1. Y10Ge3Se7 (space group No. 12): r2SCAN free-carrier plasma frequency 3.91 eV, root mean square (RMS) electron velocity on the Fermi surface 6.91 ×10⁵ m/s, ρ·λ 23.0 ×10⁻¹⁶ Ω m², minimum plasma energy ħω_p 3.80 eV, max. plasma freq. 4.07 eV, best-axis ρλ 21.3 ×10⁻¹⁶ Ω m²
2. LaIr3P (space group I4mm): r2SCAN free-carrier plasma frequency 3.38 eV, root mean square (RMS) electron velocity on the Fermi surface 3.93 ×10⁵ m/s, ρ·λ 17.7 ×10⁻¹⁶ Ω m², minimum plasma energy ħω_p 2.44 eV, max. plasma freq. 3.76 eV, best-axis ρλ 14.0 ×10⁻¹⁶ Ω m²